fluorinated β-Ga2O3(010), with 2.9 terminal F and 8.7 bridging F per nm², surface Ga atom (bonded to 2 O and 2 F, and to Cl of the adsorbate; 1.2 Å below the adsorbate-free surface's top heavy atom; one of 2 alike) beside reacted SiMe3Cl (split into C3H9Si (on F) and Cl (on Ga)), coverage 0.73 per nm²
functional: PBEsol ΔSCF on r2SCAN+rVV10 geometries
remark: its lab check passed, but had no case like this; the surface is metastable, as it has a lower form; its calibration, in a metal, may not carry over; other products may be lower
BE(Ga 2p3/2) relative to E_vac of the surface prior to adsorption (single-line experimental calibration): 1125.17 eV